monoclinic Co₉Ag₂Cu (No. 6) / PET-OMat-S (machine-learned potential) / lowest optical phonon at the zone centre (negative if imaginary): 64.74 cm⁻¹
HfSnTe2Se2 (C2) / PET-MAD-S 1.6+D3(BJ) (machine-learned potential) / lowest optical phonon at the zone centre (negative if imaginary): 35.86 cm⁻¹
AlSb, sheet / PET-MAD-S 1.6 (machine-learned potential) / lowest optical phonon at the zone centre (negative if imaginary): 43.50 cm⁻¹
monoclinic CuInF₄ (No. 12), -0.8% biaxial strain in the (001) plane / GGA-PBEsol (remark: doubtful) / lowest optical phonon at the zone centre (negative if imaginary): 20.48 cm⁻¹
tetragonal Ta₂S₅ (No. 139) / PET-MAD-S 1.6 (machine-learned potential) / lowest optical phonon at the zone centre (negative if imaginary): -89.95 cm⁻¹
trigonal ordered CdSe₀.₅Te₀.₅ (No. 156) / PET-OMAD-S (machine-learned potential) / lowest optical phonon at the zone centre (negative if imaginary): 29.13 cm⁻¹
Zr2CoAg (Amm2) / PET-OMat-S (machine-learned potential) / lowest optical phonon at the zone centre (negative if imaginary): 93.12 cm⁻¹
tetragonal NaAuSe (No. 129) / GGA-PBEsol / lowest optical phonon at the zone centre (negative if imaginary): -55.23 cm⁻¹
TaSbSe5 (I4mm) / MACE-MPA-0 (machine-learned potential) / lowest optical phonon at the zone centre (negative if imaginary): -40.70 cm⁻¹
BaSrTi2O6 (Cm), -1% biaxial strain in the (001) plane / rigid-ion Morse (force field) (remark: doubtful) / lowest optical phonon at the zone centre (negative if imaginary): 119.5 cm⁻¹
TiCuSb (P63/mmc) / SevenNet-l3i5 (machine-learned potential) / lowest optical phonon at the zone centre (negative if imaginary): -72.55 cm⁻¹
trigonal Mg₂ZnO₃ (No. 164), -1.5% uniaxial strain along [0001] / GGA-PBEsol / lowest optical phonon at the zone centre (negative if imaginary): 147.5 cm⁻¹ / mean electronic relative permittivity: 3.706 / long-wavelength refractive index (mean over directions): 1.925 / birefringence (extraordinary less ordinary index): -0.029
rhombohedral YAlO₃ (No. 167) / GGA-PBEsol (remark: doubtful) / lowest optical phonon at the zone centre (negative if imaginary): 12.53 cm⁻¹
ZnSiN2 (R3m), -0.8% biaxial strain in the (0001) plane / PBE+D3(BJ) / lowest optical phonon at the zone centre (negative if imaginary): 162.3 cm⁻¹
B1 ZrN, -1.5% biaxial strain in the (001) plane / MACE-MPA-0 (machine-learned potential) / lowest optical phonon at the zone centre (negative if imaginary): 407.6 cm⁻¹
HfV5CN5 (P3m1) / MACE-MPA-0 (machine-learned potential) / lowest optical phonon at the zone centre (negative if imaginary): 66.72 cm⁻¹